Calculated properties

orthorhombic K3Ca2SbO6 (No. 70) ([001], [010] shear strain component = +3.38%) was studied in DFT-PBEsol, where its mean NN distance equals 2.238 Å, its shortest K–neighbor distance in the first coordination shell equals 2.584 Å and its maximum first-shell K–neighbour separation r_max equals 2.851 Å.
cubic TiOSe (No. 216) was studied in rSCAN, where its enthalpy of formation equals -1.22 eV per atom.
Ni4GeSi3 (Pm) was studied in DFT (r2SCAN), where its N(E) within ~0.2 eV of E_F equals 0.280 states/eV per atom.
Within DFT-PBEsol, β-Sn (No. 141) (-1.6% uniaxial deformation along [110]) is found to have a N(E) within ~0.2 eV of E_F of 0.466 states/eV per atom, an average band velocity magnitude at E_F of 13.00 10⁵ m/s, an elastic strain energy of 1.581 meV atom⁻¹ and a uniaxial stress (tension positive) of -1.176 GPa.
tetragonal MnFe (No. 123) (+2.4% uniaxial deformation along [001]) was studied in MACE-MPA-0 (machine-learned potential), where its elastic strain energy equals 4.105 meV atom⁻¹ and its uniaxial stress (tension positive) equals 5.362 GPa.
A sheet of Sc2P2SeS3Te2 was studied in hybrid DFT (HSE06), where its calculated bandgap energy equals 1.45 eV.
Within PET-OMat-S (machine-learned potential), tetragonal ordered Mg0.5Zn0.5O (No. 115) (remark: without LO-TO splitting) is found to have a maximum zone-center phonon frequency (no LO-TO splitting) of 592 1/cm.
Within DFT-PBE, HgSnAsBi (R3m) is found to have a lattice parameter a of 4.585 Å, a unit-cell parameter c of 23.25 Å, a mass per unit volume of 7.100 g/cc, a mean NN distance of 2.767 Å, a shortest Sn–neighbor distance in the first coordination shell of 2.813 Å and a maximum first-shell Sn–neighbour separation r_max of 2.959 Å.